compound	symmetry	case	theory	result
SrSn3Se4	R-3m	(01-18) surface	DFT-r2SCAN	ionization energy 4.37 eV
V7Sn	I4/mmm, #139	-	DFT-r2SCAN	mean atomic volume 14.5 A^3/atom